Simulation summary

Within r2SCAN, an O atom (bonded to 2 In and 2 Zn; 3.99 Å from the defect) at an O vacancy with one H 2.3 Å away (charge -1; as H on metal; the missing O was bonded to 1 In, 2 Ga and 1 Zn; the metals nearest to the vacant site are Ga at 1.6 Å, In at 1.7 Å, Ga at 2.5 Å, Zn at 2.6 Å and In at 3.7 Å) in amorphous In-Ga-Zn oxide (In:Ga:Zn = 1:2:1) (remark: not checked against measurements; a learned potential made the glass; metals trap two of the electrons, and in HSE06 such forms are almost never as stable as charge +1; without the cell's charged background, about 0.2 eV higher per unit of positive charge; with the core hole its sign may differ) is found to have a ΔEB(O 1s, initial state) with respect to the pristine-film O average of -0.35 eV and an initial-state oxygen 1s core-electron binding energy minus that of the same atom without the defect of -0.24 eV.
the reaction Co(tmeda)Cl2(g) + 1/2 Si2H6(g) → Co(s) + CH3N(CH3)CHCHN(CH3)CH3(g) + SiCl2(g) + 5/2 H2(g) (tmeda: tetramethylethylenediamine) was studied in optB88-vdW//rev-vdW-DF2 (remark: this method missed its lab check, putting depositions too far uphill), where its electronic contribution to the reaction energy equals 1.61 eV, its reaction free energy ΔG(T = 200 °C, pi = 1 bar for each gas) equals -0.72 eV, its reaction free energy ΔG(T = 300 °C, pi = 1 bar for each gas) equals -1.13 eV and its reaction free energy ΔG(T = 400 °C, pi = 1 bar for each gas) equals -1.53 eV.
Within RPBE//r²SCAN+rVV10, the removal of one surface atom as TaO2(g) on initially bare cubic TaN(100), after replacing 5.2 N per nm² by 2 O each (0.77 nm² cell) (remark: not checked against measurements; a rebuilt layer, which a real surface needn't reach; an upper bound; r2SCAN+rVV10's magnetism here may be an artefact; the slab may be too thin; the starting surface has a lower form) is found to have a minimum removal energy over the sites sampled, any ligands coming from the surface of 7.34 eV.
Tc substituting for Si in β-Si3N4 (charge +2, spin 1/2, about Cs symmetry, nucleus: Si with 4 N at 1.71 to 1.78 Å, 3.05 Å from the atom with the most spin) was studied in HSE06 (remark: the isotropic part lacks core polarization), where its isotropic HFCC of ²⁹Si equals -26.8 MHz and its ²⁹Si anisotropic HFCC A_aniso (A∥ = A_iso + 2A_aniso) equals -2.54 MHz.